- Ga6P2As3Sb (space group P3m1): PBEsol formation energy from the elements -0.3 eV per atom
- Ga4Al2SbAs5 (space group C2): PET-MAD-S 1.6 (machine-learned potential) formation energy from the elements 0.0 eV per atom
- Zr3TiN4O2 (space group Cm): MS-B86bl (remark: doubtful: it includes the strain energy of another functional's geometry) formation energy from the elements -1.9 eV per atom
- Co3Ag2Sn (space group C2/m): PBEsol formation energy from the elements 0.3 eV per atom
- LiIrBi2O6 (space group R3): r2SCAN+rVV10 formation energy from the elements -1.3 eV per atom
- Ru3Rh2Ag (space group P3m1): optB88-vdW formation energy from the elements 0.1 eV per atom
- HfZrO (space group P3m1): MACE-MPA-0 (machine-learned potential) formation energy from the elements -1.8 eV per atom
- YCu2Sn (space group Fm-3m): AM05 formation energy from the elements -0.4 eV per atom
- In2PbBr2I2 (space group C2/m): r2SCAN+rVV10 formation energy from the elements -0.9 eV per atom
- CsPbInCl6 (space group P312): MACE-MPA-0 (machine-learned potential) formation energy from the elements -1.5 eV per atom
- In5P2As3 (space group C2): r2SCAN formation energy from the elements -0.4 eV per atom
- LaAu4 (space group I4/mmm): vdW-DF-cx formation energy from the elements -0.5 eV per atom